First-principles data

| Crystal | Symmetry | System | Theory | Remark | Electron work function [eV] |
|---|---|---|---|---|---|
| CaZrSi₂ | - | (010) slab, roughly 8 angstroms thick, using the ordered phase's crystallographic axes | DFT-PBE | - | 3.6 |
| YCBr | - | N at the C position in a sheet, dopant: N, 25% | DFT (LDA) | doubtful | 4.8 |
| FeB-type titanium monosilicide | - | (010) slab, d_slab = 3.6 Å | DFT-PBE | - | 4.3 |
| PdNiGaAs | Pmn2₁, orthorhombic | (100) slab, d_slab = 5.2 Å | DFT-PBEsol | - | 4.6 |
| Co₂Ni | P3̄m1, trigonal | (0001) slab, d_slab = 6.0 Å | DFT (LDA) | - | 5.5 |
| BaZrO2 | R3m | (11-20) surface, 7.5 Å film | RPBE | - | 2.2 |
| TiPdSi₂ | Pmc2₁, orthorhombic | (010) slab, d_slab = 9.5 Å | WC | - | 4.6 |
| L12 La3In | Pm-3m | (111) surface, 5.9 Å film | DFT-PBE | - | 3.1 |
| TaNbC2 | R-3m | (11-20) surface, 7.9 Å film | WC | - | 3.7 |
| aluminium (Al) | - | (001) slab, ca. 10 Å thick | PBEsol+SOC | - | 4.3 |
| PdSn | - | (010) film, about 8 Å thick, with Au for the outermost Pd | DFT (LDA) | - | 4.7 |
| Ta2NbRu3 | P4/mmm | (110) surface, 8.6 Å film | DFT-PBE | - | 4.2 |
| CoMn | R3̄m, rhombohedral | (101̄0) slab, d_slab = 3.5 Å | DFT-PBEsol | doubtful | 4.8 |
| Heusler Co₂MnSi | - | (110) slab, d_slab = 3.9 Å | DFT-PBE | - | 4.5 |
| AuInSn | R3̄m, rhombohedral | (112̄0) slab, d_slab = 9.3 Å | r2SCAN+SOC | - | 4.3 |
| GeBi₂Te₄ | - | P at the Te position (next to 3 Bi) in a sheet, 1/16 substitution | DFT (r2SCAN) | doubtful | 5.2 |